- gaseous TaCl4(OMe), name: tetrachloro(methoxo)tantalum: binary-encounter-Bethe (BEB) theory on Hartree-Fock orbitals with an ωB97M-V threshold (remark: not checked against measurements; Hartree-Fock's electronic state may differ from DFT's) electron-impact total ionization cross section (TICS) at 100 eV 18.9 Å², electron-impact total ionization cross section (TICS) at 200 eV 15.1 Å², electron-impact total ionization cross section (TICS) at 500 eV 8.85 Å², electron-impact total ionization cross section (TICS) at 1000 eV 5.37 Å²
- cubic In2O3, arsenic incorporated on the oxygen sublattice, charge +1, atom: In with 4 O at 2.08 to 2.18 Å and 1 As at 2.40 Å, 2.4 Å from the defect: HSE06 ΔSCF on r2SCAN geometries (remark: such values missed their lab check, which had only other elements) indium 3d core-electron binding energy minus its value at the same site in the defect-free lattice 0.34 eV, In 3d BE shift referenced to the mean over In sites in the pristine host 0.36 eV
- layered hexagonal (held flat) Ga0.75Sc0.25N with Al on 16.7% of the cation sites, stress-free, one quasi-random Ga28Sc12Al8N48 cell: LDA unit-cell parameter a 3.387 angstrom, cell parameter c 4.444 angstrom
- InGaZnO4 (amorphous, quench rate = 3 K/ps), Zn atom (bonded to 4 O; 2.91 Å from the defect) (the higher in coupling of 2 such) at an O vacancy holding one H (charge -1; as H on metal; the missing O was bonded to 2 In and 1 Zn; nearest metals Zn at 1.4 Å, Ga at 1.5 Å, In at 2.4 Å, Zn at 2.9 Å and Zn at 3.5 Å): HSE06 on r2SCAN geometries (remark: such values missed their lab check; a learned potential made the glass; metals trap two of the electrons, and in HSE06 such forms are almost never as stable as charge +1) ⁶⁷Zn C_Q 27.7 MHz
- β-Ga2O3 (C2/m), Mn on Ga's site, charge 0, spin 2, on the Ga site with 6 O at a mean 2.00 Å, about C1 symmetry, nucleus: Ga with 6 O at 1.94 to 2.07 Å, 3.06 Å from the atom with the most spin, mean of 2 alike: r2SCAN on HSE06 geometries ⁶⁹Ga nuclear quadrupole coupling eQV_zz/h 10.4 MHz, atomic spin population (Voronoi partitioning) 0.004 electrons
- aqueous cleavage of the Si-N bond of Si(SiH3)(NH2)2-NHSiH3 (a cluster model of silicon-rich nitride) by HF with H3O⁺, 3 further explicit waters, etchant at 1 mol/L, its parts already together, associative path: ωB97M-V/SMD//B3LYP-D4 (remark: this method missed its lab check; probably overstates the barrier, as another protonated group would leave first; ωB97M-V's Si-N barriers are far below those from measured etch rates) in vacuo electronic energy contribution to the free energy of activation at 25 °C 51.6 kJ mol⁻¹, implicit solvation contribution to the free energy barrier at 25 °C -12.5 kJ mol⁻¹, ZPE contribution to ΔG‡ at 25 °C -9.1 kJ mol⁻¹, ΔH‡_thermal (25 °C, excl. ZPE) -4.8 kJ mol⁻¹, -TΔS term in the Gibbs free energy barrier at 25 °C 10.2 kJ mol⁻¹
- the gas-phase dissociation IF7⁻ → IF6 + F⁻: ωB97M-V//ωB97X-D3(BJ) (remark: not checked against measurements; unsure, as CCSD(T) disagrees) reaction energy for dissociation at 0 K 3.01 eV
- amorphous ternary oxide containing gallium and zinc in a mole ratio of 5 to 1, H atom (nearest O at 0.989 and 2.92 Å; its O has Ga at 1.90 Å (which has 5 O), Ga at 1.96 Å (4 O)) at an O vacancy holding two H (charge +1; as one H on metal and a hydroxyl; the missing O was bonded to 3 Ga; nearest metals Ga at 1.8 Å, Ga at 1.9 Å, Ga at 2.3 Å, Zn at 2.8 Å and Ga at 3.0 Å): r2SCAN (remark: not checked against measurements; a learned potential made the glass; this form is never the stable one in HSE06) Fermi contact term of the ¹H hyperfine interaction -10.9 MHz, principal hyperfine parameter A_ii of ¹H (smallest in magnitude) -31.3 MHz, intermediate-magnitude principal value of the ¹H hyperfine tensor 33.5 MHz, largest-magnitude principal value of the ¹H hyperfine tensor -35.0 MHz
- O_i defect in amorphous In-Zn oxide, cation ratio In:Zn = 1:5, at a site where it rests at charge 0 as a peroxide ion, with O bonded to Zn at 1.99 Å, Zn at 2.01 Å, Zn at 2.30 Å, and O bonded to Zn at 1.96 Å, Zn at 2.05 Å: HSE06 (relaxed in HSE06) (remark: a learned potential made the glass; not checked against measurements, and a related check on crystals missed; one site in one model) E_CBM - E(1-/0) -0.05 eV, E_CBM - E(2-/1-) 0.80 eV, E(2-/0) - E_VBM 1.61 eV, E(1-/0) - E_VBM 2.04 eV, E(2-/1-) - E_VBM 1.19 eV
- interstitial F at the coincidence interface of Si-terminated CoSi2(111) with Ru(0001), one solute atom per 0.86 nm², matched at 7:13 surface cells, rotated by 5.2°, Ru strained by 2% and 2%: PBEsol (remark: the same calculation in r2SCAN missed its lab check; an idealized interface, with no sites tried inside the Ru; the conductor would break within itself first) solute-induced change in the work of separation per solute atom in the Rice-Wang model, solute on the Ru side after fracture (negative = embrittling) -2.58 eV
- antipolar orthorhombic (Pbca) Hf0.5Zr0.5O2 with Ga on 6.25% of the cation sites and compensating vacancies on 1.56% of the O sites, clamped to the polar phase's (111) plane at 0% biaxial strain, in its own lowest orientation, one quasi-random Hf15Zr15Ga2O63 cell: r2SCAN+rVV10 average volume per cation 33.09 Å³, average biaxial film stress σ_f (compressive negative) 0.2 GPa
- GaP, interstitial gallium, in its lowest form at each charge: DD-r2SCAN (remark: not checked against measurements) relaxation volume ΔV_rel of the +2 charge state, Fermi energy at the valence band edge 21.8 Å³, Ω_rel for q = +2 with E_F at the conduction-band minimum 16.1 Å³, dΔE_f/dε for (001) in-plane biaxial strain (positive in tension), q = +2, ε_F = 0 at the VBM -141 meV/%, dE_f/dε (uniaxial stress ∥ [110], tensile ε > 0, q = +2, E_F = E_VBM) -69 meV/%
- HBr adsorbed on a free monolayer of WSe2, coverage 0.66 per nm², intact: r2SCAN+rVV10 length of the shortest Br-H···Se H-bond, measured from the adsorbate H atom to the acceptor 2.54 angstrom, maximum adsorption-induced Br–H bond length change 0.012 angstrom
- amorphous Si3N4 with 4.3×10¹⁴ cm⁻² NH2 and 4.3×10¹⁴ cm⁻² NH, (cyclopentadienyl)tris(dimethylamido)hafnium adsorbed, 1.16 nm² cell: r2SCAN+rVV10 (remark: a lower, reacted state exists; one patch of a glass that a learned potential made; the slab has a lower form) minimum N(molecule)–H(surface) distance 2.15 angstrom, net Bader charge of the adsorbed molecule 0.00 e
- 3C-SiC (F-43m), B on C's site next to interstitial H, in its lowest form at each charge: DD-r2SCAN (remark: not checked against measurements) lowest eigenvalue of the elastic dipole tensor in charge state 0 (positive for lattice expansion) 6.4 eV, P_2 (q = 0), elastic dipole tensor eigenvalue with P_1 ≤ P_2 ≤ P_3 (positive for expansion) 9.5 eV, P_1 in the 0 charge state (elastic dipole principal values ordered P_1 ≥ P_2 ≥ P_3, positive for dilatation of the crystal) 11.9 eV
- h-BN-like Al0.75Sc0.25N with 16.7% In substitution on the cation sublattice, layers constrained to be planar, stress-free, one quasi-random Al28Sc12In8N48 cell: HSE06 on r2SCAN+rVV10 geometries (remark: not checked against measurements) energy relative to the wurtzite-type (B4) structure 177.3 meV per formula unit